Simulation summary

1. C-doped InAs (F-43m, 5.6×10²⁰ cm⁻³, 3.12% of In sites substituted), periodic array of neutral dopants, at the undoped r2SCAN+rVV10 lattice, no spin-orbit coupling: LAK on r2SCAN geometries (remark: not checked against measurements; its carriers are neither clearly free nor bound; the conduction band edge is ill-defined) doping-induced energy shift of the bottom level of the split CB edge manifold -0.506 eV, spectral weight carried by the lowest level arising from the conduction-band-edge splitting 60 %, energy shift on doping of the second-lowest component of the split conduction band minimum 0.564 eV, spectral weight carried by the second-lowest level arising from the conduction-band-edge splitting 33 %
2. aqueous half-reaction [Fe(C5H7O2)(H2O)4]²⁺ + e⁻ ⇌ [Fe(C5H7O2)(H2O)4]⁺, ligand, in any protonation state: acetylacetonate: ωB97M-V/SMD//B3LYP-D4 with no outer waters and a literature proton hydration energy (remark: this method missed its lab check; the method's mean absolute error on like measurements is 0.49 V) standard electrode potential vs SHE 1.26 V
3. initially bare Ru(0001), after adsorbing 4.0 O per nm², reaction H2O(g) → O(surface) + H2(g), 0.76 nm² cell: RPBE//r2SCAN+rVV10 (remark: r2SCAN+rVV10 missed its lab check) mean energy of reaction for building up this coverage from zero -0.25 eV
4. hydroxylated α-Al2O3(0001), with 15.3 bridging OH per nm², band of the bend of CH bonded to two C (mixed with the skeletal bend at CH bonded to two C and Hf; the 4th highest in wavenumber of 7 such; one mode per cell) at the reacting site after the step O-H* + Hf(MeCp)2Me(OMe) → O-Hf(MeCp)2(OMe)* + CH4, 1.4 nm² cell: r2SCAN+rVV10 (remark: the product may have lower forms) relative contribution of the named vibration to the band 22 %
5. gas-phase reaction Si(NHtBu)4 → Si(NHtBu)3 + NHtBu: ωB97M(2)//PBE0-D3(BJ) (remark: not checked against measurements) ΔH_diss(298 K) of the bond 435.7 kJ/mol
6. clean Si(001)-2×1, band of the antisymmetric Si-H stretch of SiH2 bonded to C and Ge (one mode per cell) at the reacting site after the step SiH3CH3(g) → SiH2CH3* + H* (at neighbouring atoms of two dimers in one row (bare Si and bare Ge)), 2.4 nm² cell: DFT (PBEsol) (remark: not checked against measurements; the product may have lower forms) infrared intensity per cell for polarization perpendicular to the surface 1.7 km/mol
7. gaseous FeCl, name: iron monochloride: ωB97M-V without VV10//ωB97X-D3(BJ) (remark: a ground state's spin is unsure) molecular dipole moment 2.32 D
8. glassy Y2O3, reaction Y-O + HF → Y-F + H-O of one molecule with one Y-O bond, lowest found in a search over such bonds: r2SCAN on r2SCAN+rVV10 geometries (remark: the same calculation in r2SCAN+rVV10 missed its lab check on reaction energies; a learned potential made the glass; the search is unsure in glasses with a metal; the attacked bond doesn't fully break) reaction energy relative to the gas-phase molecule and the pristine glass (negative = exothermic) -2.34 eV
9. cassiterite (O2Sn), nitrogen replacing oxygen neighboring antimony replacing tin, charge 0: r2SCAN meta-GGA Bader effective charge of an individual O atom at a distance of 2.1 Å from the defect center -1.29 e, mean Bader charge on 2 O atoms at 2.3 Å from the defect centre -1.29 e, Bader effective charge of an individual O atom at a distance of 2.4 Å from the defect center -1.28 e, Bader effective charge of an individual Sn atom at a distance of 2.5 Å from the defect center 2.50 e, Bader effective charge of an individual Sn atom at a distance of 2.8 Å from the defect center 2.52 e, Bader effective charge of an individual O atom at a distance of 3.0 Å from the defect center -1.27 e
10. CaF2(111), reaction Ca(hfac)* + F* → Ca vacancy + CaF(hfac)(g) at a top Ca atom (originally bonded to 7 F), 1.52 nm² cell: RPBE//r2SCAN+rVV10 (remark: not checked against measurements) energy cost of releasing the etch product from the surface into the gas phase 2.98 eV
11. the aqueous cleavage of the In-O bond of In(OH)2(H2O)-OIn(OH)2(H2O) (a cluster model of In2O3) by HF2⁻ with NH4⁺, 3 further explicit waters, etchant at 1 mol/L, its parts already together, a path on which the metal first binds the new group: PBE0-D3(BJ)/SMD//B3LYP-D4 (remark: this method missed its lab check; rough, as its top isn't a saddle; the metal has fewer neighbors than in many solids, so may react far more easily than its film; the metal may hold too few waters; ωB97M-V's barriers on metals are below measured ones; forms with a further bridge, which can be much lower, were left out) Gibbs free energy barrier at 25 °C (largest rise from the reactants or any preceding minimum) 34.3 kJ/mol, log10 of the per-bond transition state theory rate in s⁻¹ at 25 °C with 1 M preformed etchant complex 6.8
12. amorphous In-Ga-Zn-O (In:Ga:Zn = 1:3:2), Ga atom (with a share of the trapped electrons; neighbours O at 1.84, 1.85 and 1.87 Å; nearest metal In at 2.70 Å; 1.59 Å from the defect) at an O vacancy (charge 0; the missing O was bonded to 2 In and 1 Ga; nearest metals Ga at 1.6 Å, In at 1.7 Å, In at 2.2 Å, Zn at 2.7 Å and Ga at 2.7 Å): r2SCAN meta-GGA (remark: a learned potential made the glass) additional s electron count in the atom's sphere compared with its defect-free value 0.08
13. 2H-AlN, carbon replacing nitrogen neighboring interstitial hydrogen, charge 0, Cs symmetry, local vibrational mode: the only one, mainly a stretch of C-H: r2SCAN meta-GGA v = 0 → 1 transition wavenumber in this mode's one-dimensional anharmonic potential 2937 cm-1, anharmonic wavenumber of the first overtone 5747 cm-1, anharmonic fundamental wavenumber with deuterium substituted for hydrogen 2185 cm-1, anharmonic H/D frequency ratio 1.345, (ν_anh − ν_harm)/ν_harm -4.2 %
14. the gas-phase dissociative electron attachment e⁻ + CH2FI → CH2I⁻ + F: CCSD(T)//ωB97X-D3(BJ) (remark: not checked against measurements) thermochemical threshold at 0 K 3.44 eV
15. gas-phase dissociative ionization e⁻ + BEt2 → BEt⁺ (rearranged) + C2H5 + 2 e⁻: B2GP-PLYP-D3(BJ)//ωB97X-D3(BJ) (remark: not checked against measurements) thermochemical threshold at 0 K 11.51 eV
16. (001)-oriented ferroelectric KNbO3 film (P4mm) sandwiched between short-circuited TiC(001) electrodes, 17 cation planes thick, ending in NbO2, rock-salt TiC strained to fit the film, abrupt single-domain model, planes counted from the interface that the polarization points away from: r2SCAN+rVV10 (remark: not checked against measurements; the electrode is strained by up to 8.1%) plane-resolved DOS at E = EF in cation plane no. 1 0.11 per eV per cation, plane-resolved DOS at E = EF in cation plane no. 2 0.0014 per eV per cation, plane-resolved DOS at E = EF in cation plane no. 3 0.014 per eV per cation, plane-resolved DOS at E = EF in cation plane no. 4 0.00032 per eV per cation, plane-resolved DOS at E = EF in cation plane no. 5 0.022 per eV per cation, plane-resolved DOS at E = EF in cation plane no. 6 0.00060 per eV per cation
17. alpha-quartz SiO2 in P3221, Ir on Si's site, charge 0, spin 3/2, about C1 symmetry, nucleus: Si with 4 O at 1.61 to 1.62 Å, 3.18 Å from the atom with the most spin: PBEsol on HSE06 geometries Voronoi spin population of the atom 0.012 electrons
18. self-trapped holes (peroxide, charge state +2) in amorphous In-Zn-O (In:Zn = 1:5), on atoms within a few Å of an O site at the top of the valence band, originally bonded to Zn at 1.93 Å, Zn at 1.94 Å, Zn at 1.97 Å, Zn at 2.49 Å, Fermi level at the conduction band minimum, against the perfect film: DD-PBE0 (remark: a learned potential made the glass; not checked against measurements, and a related check on crystals missed; one site in one model) formation energy of the defect in the +2 charge state 3.13 eV
19. self-trapped holes (a peroxide at charge +2) in amorphous In-Ga-Zn oxide (In:Ga:Zn = 4:1:1), on atoms within a few Å of an O site at the top of the valence band, originally bonded to Zn at 1.91 Å, Zn at 1.91 Å, In at 2.12 Å: r2SCAN meta-GGA (remark: a learned potential made the glass; not checked against measurements, and a related check on crystals missed; a single hole may be bound too weakly; one site in one model) double donor level (2+/+) below Ec 1.09 eV, double donor level (2+/+) above Ev 0.02 eV
20. OH-terminated amorphous HfO2 (6.7 OH nm⁻²), reaction O-H* + SiMe3(NMe2) → O-SiMe3* + HNMe2 (SiMe3(NMe2) = (dimethylamino)trimethylsilane), 1.19 nm² cell, gas at 10 Pa: transition-state theory on HSE06-D3(BJ)//r2SCAN+rVV10 (remark: not checked against measurements; one patch of a glass that a learned potential made; other bonds change too) EA (Arrhenius) for volatile product desorption at 250 °C 0.62 eV, common logarithm of k_des in s⁻¹ for the volatile product at 250 °C 10.7
21. Ta in #229, substitutional copper atom: RPBE on r2SCAN geometries (remark: not checked against measurements) solution energy of Cu relative to bulk Cu 0.61 eV
22. gas-phase oxygen atom transfer reaction Ru(C6H6) + N2O → RuO(C6H6) + N2: PW6B95-D3(BJ)//ωB97X-D3(BJ) (ωB97X-V for some structures) (remark: the same calculation in ωB97M-V missed its lab check on activation energies) Δ‡H at 298 K (singlet PES, referenced to separated reactants) -6.8 kJ/mol
23. Cu + Bi system (two neutral atoms in free space), lowest electronic state found: scalar-relativistic r2SCAN E_HOMO at R = 1.4 Å -5.22 eV, E_HOMO at R = 1.5 Å -5.46 eV, E_HOMO at R = 1.6 Å -5.50 eV, E_HOMO at R = 1.8 Å -5.25 eV, E_HOMO at R = 2 Å -5.11 eV, E_HOMO at R = 2.2 Å -5.05 eV
24. Sn2Y in #63, r2SCAN structure, axes c < a < b: DFT (PBEsol) average Fermi velocity 7.87 ×10⁵ m/s